First-principles data

r2SCAN meta-GGA gives MnNb4S8 [P6_3/mmc] a bulk modulus of 67 GPa.
r2SCAN meta-GGA gives Li3Rh2Bi2 [R3m] a bulk modulus of 78 GPa.
r2SCAN+rVV10 predicts that FeIn31Te16S32 [Cm] has a bulk modulus of 20 GPa.
r2SCAN+rVV10 predicts that AgCuHgSnSe4 [I-4] has a bulk modulus of 57 GPa.
r2SCAN meta-GGA gives Cs2Li3GaO4 [Ibam] a bulk modulus of 52 GPa.
r2SCAN meta-GGA predicts that Hf4ZrC5 [I4/m] has a bulk modulus of 243 GPa.
r2SCAN meta-GGA predicts that YGa3S6 [R-3] has a bulk modulus of 67 GPa.
r2SCAN meta-GGA predicts that CeIrSiN [P4/nmm] has a bulk modulus of 162 GPa.
r2SCAN meta-GGA predicts that InOsO4 [P21/c] has a bulk modulus of 213 GPa.
r2SCAN+rVV10 predicts that BiInO2 [Imma] has a bulk modulus of 34 GPa.
r2SCAN+rVV10 gives InGe6Te8 [R-3] a bulk modulus of 24 GPa.
r2SCAN meta-GGA gives copper selenophosphate [I-42m] a bulk modulus of 72 GPa.